{"formula": "InGaZnO4 (R3m) with Ca on 6.25% of the Zn sites (7.7×10²⁰ cm⁻³)", "case": "crystal with Ga and Zn in separate layers, periodic array of neutral dopants, at the undoped r2SCAN lattice, no spin-orbit coupling", "xc": "DFT-r2SCAN", "remark": "not checked against measurements", "dopant-induced VB edge shift (host-core reference) [eV]": -0.040, "unfolded spectral weight of the valence band maximum [%]": 93, "Ca contribution to the valence band maximum [%]": 0.3, "dopant-induced CB edge shift (host-core reference) [eV]": 0.045, "Bloch character retained by the conduction band edge [%]": 98, "proportion of the CBM wavefunction residing on Ca [%]": 0.2}
{"formula": "3C-SiC (F-43m) with Bi on 0.926% of the Si sites (4.5×10²⁰ cm⁻³)", "case": "periodic array of neutral dopants, at the undoped r2SCAN lattice, no spin-orbit coupling", "xc": "TASK on r2SCAN geometries", "remark": "not checked against measurements", "dopant-induced VB edge shift (host-core reference) [eV]": -0.019, "unfolded spectral weight of the valence band maximum [%]": 99, "Bi contribution to the valence band maximum [%]": 0.3, "dopant-induced CB edge shift (host-core reference) [eV]": -0.023, "Bloch character retained by the conduction band edge [%]": 99, "proportion of the CBM wavefunction residing on Bi [%]": 1.9}